DFT results

crystal; symmetry; case; theory; remark; ionization potential (IP) [eV]; experiment
Cu2ClBr; Pmc21; (010) surface, 6.6 Å film; LDA; -; 5.3; -
Sc2O3; #167; (0001) surface plane, thickness t = 9.6 Å; r²SCAN; -; 8.4; -
Mg3ZnO4; #123; (110) surface plane, thickness t = 4.2 Å; HSEsol; -; 5.8; -
ZrTiSn2S8; P2; sheet, 2 layers; PBE+D3(BJ); -; 6.6; -
ScAlN2; #156; (11-20) surface plane, thickness t = 8.3 Å; GGA-PBEsol; -; 4.3; -
CdZnCl2Br2; Cm; sheet, 2 layers; SCAN; -; 7.6; -
Bi2Sb2As2Se2Te7; -; 2D sheet; GGA-PBE; doubtful; 5.0; -
InAlSb2; #160; (11-20) surface plane, thickness t = 4.5 Å; HSE06@PBE; -; 5.3; -
ZrSnS4; #12; 2D sheet, 2L; LDA; -; 6.5; -
MgSiN2; P3m1; (11-20) surface, 7.7 Å film; HSE06@PBE; -; 5.7; -
In2Si2O7; C2/m; (110) surface, 15.7 Å film; PBE+D3; -; 7.1; -
Sc2AlN3; -; thin film exposing the (10-10) face, roughly 8 Å in thickness, a {211} face of the cubic parent, outermost scandium substituted with lutetium; r²SCAN+rVV10; -; 3.6; -
K2NaAlAs2; #72; (010) surface plane, thickness t = 7.6 Å; r²SCAN; -; 2.0; -
CdZnO2; #156; (11-20) surface plane, thickness t = 8.4 Å; LDA; -; 6.1; -
Ba2ZrS4; I4/mmm; (100) surface, 7.4 Å film; HSE06@PBE; -; 4.9; -
Ga2AlSb3; #20; (110) surface plane, thickness t = 5.8 Å; r²SCAN+D3(BJ)-ATM; -; 4.5; -
Zr4S4Te3Se; -; sheet; GGA-PBE; doubtful; 5.0; -
karrooite (MgTi2O5); Cmcm; (001) surface, 5.0 Å film; LDA+U; -; 6.1; -
PtS2; #164; 2D sheet, 1-layer; optB88-vdW; -; 6.6; -
MoSSe; #186; 2D sheet, 2L; HSE06@PBE; doubtful; 4.6; -
HfGeO4; #65; (100) surface plane, thickness t = 6.6 Å; GGA-PBE; -; 8.0; -
alpha-quartz SiO2; -; (0001) surface plane, thickness t = 5.5 Å; HSEsol; -; 9.6; SiO2 (amorphous): ionisation energy 9.4 eV
Sn3GeSe4; Cm; sheet, 2 layers; GGA-PBE; doubtful; 3.5; -
monoclinic InGaO3; C2/m; (100) surface, 6.4 Å film; HSE06@PBE; -; 8.0; -